NbRu₂Al (P4/mmm), (110) surface plane, 8.8 Å thick film by PBE → DOS near E_F (about ±0.2 eV) 0.573 states/eV per atom
NbWS₄ (Cm) by rev-vdW-DF2 → DOS near E_F (about ±0.2 eV) 0.466 states/eV per atom
AgAl₃, (010)-oriented slab, film thickness ~12 Å, {110}-oriented with respect to the parent cubic axes, Ni in place of the outermost Ag by r2SCAN+rVV10 (remark: doubtful) → DOS near E_F (about ±0.2 eV) 0.420 states/eV per atom
Ta₂CS (R3̄m) by PBE → DOS near E_F (about ±0.2 eV) 0.323 states/eV per atom, Fermi velocity averaged over the Fermi surface 5.745 10⁵ m/s
TaMo, (010)-oriented slab, around 9 Å thick, {110} surface in the parent cubic setting by PBE → DOS near E_F (about ±0.2 eV) 0.827 states/eV per atom
Pt₂Si₃ (P6₃/mmc), (0001) surface plane, 18.0 Å thick film by PBE → DOS near E_F (about ±0.2 eV) 0.306 states/eV per atom
Zr₂Ag (I4/mmm), (001) surface plane, 6.1 Å thick film by PBE → DOS near E_F (about ±0.2 eV) 1.935 states/eV per atom
TiSnSe4 (C2/m), sheet, 3 layers by LDA → DOS near E_F (about ±0.2 eV) 0.320 states/eV per atom
SrCu₂Ga (R3̄m), (112̄0) surface plane, 6.4 Å thick film by PBE+D3(BJ) → DOS near E_F (about ±0.2 eV) 0.634 states/eV per atom
ordered W₀.₅Mo₀.₅O₂ (Cmmm), (100) surface plane, 10.5 Å thick film by PBEsol → DOS near E_F (about ±0.2 eV) 0.411 states/eV per atom
Fe₂CoNi (Pmma) by PBEsol → DOS near E_F (about ±0.2 eV) 1.078 states/eV per atom, spin polarization around the Fermi energy -28.84 %, largest single-site spin moment (m_max) 2.480 μ_B
Ti₃Cr₂N₅ (C2/m), (100) surface plane, 8.4 Å thick film by PBEsol → DOS near E_F (about ±0.2 eV) 0.553 states/eV per atom, spin polarization around the Fermi energy 28.00 %, largest single-site spin moment (m_max) 1.745 μ_B
TiGa₃, (100)-oriented slab, thickness ≈ 8 Å, Ge substituted for the outermost Ga by PBEsol → DOS near E_F (about ±0.2 eV) 0.473 states/eV per atom
PtNiGe₂ (P2₁/m), (010) surface plane, 7.2 Å thick film by PBE+rVV10L → DOS near E_F (about ±0.2 eV) 0.498 states/eV per atom
Fe₂PtPd (Pmmm), (110) surface plane, 8.7 Å thick film by LDA → DOS near E_F (about ±0.2 eV) 0.974 states/eV per atom, spin polarization around the Fermi energy -59.37 %, largest single-site spin moment (m_max) 2.950 μ_B
ordered Zr₀.₅Ti₀.₅Si (Pmn2₁), (100) surface plane, 3.7 Å thick film by PBE → DOS near E_F (about ±0.2 eV) 0.742 states/eV per atom
RuCoGeSi (P2₁), (100) surface plane, 13.9 Å thick film by r2SCAN → DOS near E_F (about ±0.2 eV) 0.380 states/eV per atom, spin polarization around the Fermi energy -3.90 %, largest single-site spin moment (m_max) 1.021 μ_B
TaNbC (P3m1) by PBEsol → DOS near E_F (about ±0.2 eV) 0.308 states/eV per atom, Fermi velocity averaged over the Fermi surface 3.436 10⁵ m/s, Hill-averaged shear modulus G_H 125.3 GPa, Young's modulus E in the Hill approximation 322.8 GPa, elastic tensor component C11 465.2 GPa, elastic tensor component C12 158.5 GPa
Ag, (001) film, about 12 Å thick, with Pt for the outermost Ag by r2SCAN → DOS near E_F (about ±0.2 eV) 0.536 states/eV per atom
L10 NiCu, (101) surface plane, 10.0 Å thick film by PBE (remark: doubtful) → DOS near E_F (about ±0.2 eV) 1.273 states/eV per atom
Fe₂Co₅ (C2/m), (100) surface plane, 8.1 Å thick film by PBEsol → DOS near E_F (about ±0.2 eV) 0.886 states/eV per atom, spin polarization around the Fermi energy -64.36 %, largest single-site spin moment (m_max) 2.788 μ_B
WMoGeSi3 (Amm2) by PBE (remark: doubtful) → DOS near E_F (about ±0.2 eV) 0.112 states/eV per atom
CoPdGeSi (P2₁) by PBEsol → DOS near E_F (about ±0.2 eV) 0.496 states/eV per atom
C54 TiSi₂ (Fddd), (001) surface plane, 10.7 Å thick film by WC → DOS near E_F (about ±0.2 eV) 0.581 states/eV per atom